DFT results

Formula & Space group & Method & Mean electron mass [electron masses] \\
\hline
triclinic LiAgIn$_{2}$Se$_{3}$Te & P1 & PBEsol & 0.10 \\
orthorhombic RbNaTiO$_{3}$ & Cmcm & r2SCAN & 1.78 \\
Ag2InBSe4 & I-4 & PBEsol & 0.07 \\
monoclinic Ca$_{2}$PbSnO$_{6}$ & P2$_{1}$/c & HSE06 & 0.42 \\